First-principles data

At the r2SCAN level, Hf3Pd12Ga (space group P4/mmm) shows a worst-axis ρ0λ of 101 ×10⁻¹⁶ Ω m².

At the r2SCAN level, ZrCoAs (space group #216) shows a Co–As nearest-neighbor distance of 2.51 angstrom and a Zr–Co nearest-neighbor distance of 2.51 angstrom.

At the r²SCAN + spin-orbit coupling level, Rb2Mg3S4 (space group #72) shows a r2SCAN band gap with spin-orbit coupling of 3.91 eV.

According to r²SCAN+rVV10, CsCeMnSe3 (space group #63) has a Mn–Se nearest-neighbor distance of 2.49 angstrom, a Ce–Se nearest-neighbor distance of 2.98 angstrom and a Cs–Se nearest-neighbor distance of 3.64 angstrom.